Calculated properties

- CCHCHCHCCHC* → CHCCHCHCHC* + C* on Ir(111): RPBE//rev-vdW-DF2 (remark: not checked against measurements) ΔE of reaction with adsorbates at infinite separation 0.12 eV
- Si (Fd-3m), brittle cleavage parallel to the (211) crystallographic plane, a cut that shares one atomic plane's atoms between the two sides, reconstructed in a cell of 3.85 × 18.84 Å: r²SCAN (remark: not checked against measurements; may depend on the slab's thickness; the slab may have begun to change phase, so it may depend on the thickness) relaxed work of separation W_sep for the lowest-energy structure found with r2SCAN (both surfaces combined) 3.08 J m⁻²
- 4H-SiC (P63mc), interstitial Mo, net spin 3 μB at charge +3 and 2 μB at charge +2: HSE (remark: the spin is unsure; such values missed their lab check) free-to-bound emission linewidth at 0 K (electron capture in charge state +3) 0.35 eV
- Pca2₁ HfO2 with 12.5% Fe on cation sites, compensated by vacancies on 3.12% of O sites, zero pressure, one Hf28Fe4O62 SQS: r²SCAN+rVV10 (remark: not checked against measurements) mean optical dielectric constant 4.89